Calculated properties

Within r²SCAN+rVV10, Tl3Ca2CeSe6 (C2/m) is found to have an interband part of Im ε(ω) at a photon energy of 3 eV of 2.3 and an interband part of Im ε(ω) at a photon energy of 5 eV of 14.
K5AuAs2 (P63/mmc) was studied in HSE06, where its theoretical band-gap energy equals 1.06 eV.
CaYPd2 (Fm-3m) was studied in r²SCAN, where its plasma energy ħω_p equals 5.80 eV, its rms band velocity at the Fermi level equals 7.47 ×10⁵ m/s and its resistivity–mean free path product (ρλ) equals 11.3 ×10⁻¹⁶ Ω m².
SrMnGe (P4/nmm) was studied in r²SCAN, where its energy above the hull (EAH) equals 0.0 meV/atom, its cohesion energy equals 3.54 eV atom⁻¹ and its density equals 4.94 g/cm³.
La3Ag4P4O2 (I4/mmm) was studied in r²SCAN, where its ρλ product along the least favorable axis equals 446 ×10⁻¹⁶ Ω m².
Within r²SCAN, Mg4PdGa2 (Cmmm) is found to have a R(450 nm) of 66 %, a R(550 nm) of 64 %, a R(633 nm) of 69 % and a R(650 nm) of 69 %.
Within r²SCAN+rVV10, SrLaSeS (R3m) is found to have an average Sr Bader charge of 1.44 e, an average La Bader charge of 1.63 e, an average Se Bader charge of -1.50 e and an average S Bader charge of -1.57 e.
Na2Cr3NbSe8 (P2/m) was studied in r²SCAN, where its electron occupation of the 3d subshell per chromium atom equals 4.7, its chromium 3d band centre (filled states only, valence band top at zero) equals -2.27 eV, its electron occupation of the 4d subshell per niobium atom equals 3.8, its electron occupation of the 4p subshell per selenium atom equals 4.6 and its selenium 4p band centre (filled states only, valence band top at zero) equals -2.88 eV.
CaAg2Au (P21/c) was studied in r²SCAN, where its principal component of the electric field gradient at the calcium site equals 1.31 ×10²¹ V/m², its EFG asymmetry parameter η at the Ca site equals 0.90, its magnitude of the Ca quadrupole coupling constant equals 1.29 MHz and its Ca NQR frequency ν_NQR (highest line) equals 0.253 MHz.
AcMo2O7F (P2/c) was studied in r²SCAN, where its energy above the hull (EAH) equals 45 meV/atom, its cohesion energy equals 5.91 eV atom⁻¹, its density equals 4.71 g/cm³ and its ΔEf with SOC equals -2.680 eV atom⁻¹.
Within r²SCAN+rVV10, CsRb2HfBr8 (P2/m) is found to have an average Bader volume of Cs of 40.9 Å3, an average Bader volume of Rb of 26.3 Å3, an average Bader volume of Hf of 12.4 Å3 and an average Bader volume of Br of 37.8 Å3.
Sr3P3N7 (P2/c) was studied in r²SCAN shifted to the HSE06 gap, where its absorption threshold for vertical transitions at α = 1 μm⁻¹ equals 4.68 eV, its theoretical absorption onset relative to the band gap equals 0.14 eV, its absorption threshold for vertical transitions at α = 10 μm⁻¹ equals 5.51 eV, its direct absorption coefficient at 589 nm equals 0.00 per μm and its ideal solar cell efficiency for a 0.5 μm thick absorber with direct absorption only equals 0.0 %.
Fe2BiO (I41/amd) was studied in r²SCAN, where its d ln M/d ln V equals 0.57 and its bulk modulus equals 83.5 GPa.
C18H20Li2O12 (P-1) was studied in r²SCAN+rVV10, where its effective mass of holes in a direction inclined at 12° to [1−10] equals 0.79 m_0 and its effective mass of holes in a direction inclined at 10° to [110] equals 1.9 m_0.
TaBO4 (I41/amd) was studied in r²SCAN, where its C11 equals 600 GPa, its C12 equals 43.1 GPa, its C13 equals 195 GPa, its C33 equals 670 GPa, its C44 equals 171 GPa and its C66 equals 93.0 GPa.
Within r²SCAN+rVV10, C24H20Cd2Cl2N12O2 (P-1) is found to have an energy above the hull (EAH) of 258 meV/atom, a cohesion energy of 4.92 eV atom⁻¹ and a density of 1.91 g/cm³.